Computed values

Formula  Space group  System  measured  Method  Remark  E_f [eV/atom]
Hf2S2TeSe  P3m1  2/2 SL  -  rev-vdW-DF2  -  -1.5
TaNbC2  Pmm2  -  -  r2SCAN  -  -0.3
Cd2Zn2Se2TeS  P3m1  1/1 SL  -  PBE  doubtful: it includes the strain energy of another functional's geometry  -0.6
InGaSb2  P3m1  2/2 SL  -  PBEsol  -  -0.1
alpha-anhydrous magnesium sulfate  -  -  formation enthalpy = -1284.9 kJ/mol (298 K)  PBE  -  -2.0
CuAgIn2S4  P-4m2  1 + 1 superlattice  -  r2SCAN+D4  doubtful: it includes the strain energy of another functional's geometry  -0.6
Ga2AlAs3  P3m1  -  -  PET-OMat-S (machine-learned potential)  -  -0.4
In6PNAs4  Pmm2  2/2 SL  -  PBEsol  -  -0.1
PtNi2Cu  P3m1  -  -  PBE  doubtful: it includes the strain energy of another functional's geometry  0.0
BaAl2Ga2  Fmmm  3/3 SL  -  PBEsol  -  -0.4
antiperovskite Sr3SnO  Pm-3m  -  -  r2SCAN  -  -1.7
BaCaNCl  R3m  -  -  PBE+D3(BJ)  doubtful: it includes the strain energy of another functional's geometry  -1.8